When the copper scandium aluminum oxide Cu<sub>3</sub>ScAl<sub>2</sub>O<sub>6</sub> [C2/m, no. 12] is calculated with LDA, the energy of mixing from CuAlO2 and CuScO2 in the R-3m structure is 31.91 meV/atom.